Computed values

| Formula | Symmetry | Functional | Rigidity modulus [GPa] | E-modulus [GPa] |
|---|---|---|---|---|
| Ru2ZrGe | Fm-3m | r²SCAN | 106 | 275 |